A potassium-on-gallium substitution in ordered Ga0.75Al0.25P (space group P-43m) (an ordered alloy) was studied in r²SCAN (remark: this charge state isn't settled), where its potassium Bader net charge at a total defect charge of +1 equals 0.75 e.
Within r2SCAN+rVV10, an interstitial potassium atom in zinc-blende ZnTe (remark: the guest may have taken a host atom's site; this charge state isn't settled) is found to have a potassium Bader net charge at a total defect charge of -1 of 0.70 e.
An interstitial potassium atom in hexagonal cadmium monosulfide was studied in r2SCAN+rVV10, where its potassium Bader net charge at a total defect charge of +1 equals 0.72 e.